{"formula": "Sn on In's site with added H near the interface of amorphous Al2O3 on amorphous In3GaZn2O8", "case": "0.0 Å into the amorphous Al2O3 from interface 1", "xc": "HISS", "remark": "one site in one model; one charge is only metastable; the glass itself may hold the carrier; the same calculation in HSE06 missed its lab check", "Fermi level above the amorphous In3GaZn2O8 VBM at which charge states +2 and +1 have equal formation energy [eV]": 3.99, "Fermi level above the amorphous In3GaZn2O8 VBM at which charge states +2 and 0 have equal formation energy [eV]": 3.46}
{"formula": "missing In atom with H added, near the boundary of amorphous HfO2 on amorphous In3GaZn2O8", "case": "3.2 Å deep in a-In3GaZn2O8, measured from interface 1", "xc": "r²SCAN", "remark": "one site in one model; the glass itself may hold the carrier; the same calculation in HSE06 missed its lab check", "Fermi level above the amorphous In3GaZn2O8 VBM at which charge states 0 and -2 have equal formation energy [eV]": 0.46}